Computed values

1. ZnPt2AuO6 in Cmmm: r2SCAN electrons per atom (filled shells, O 2p) 4.9, band centre from the Fermi level (filled shells, O 2p) -5.70 eV
2. LaMgReO6 in P312: r2SCAN volume 13.3 Å³/atom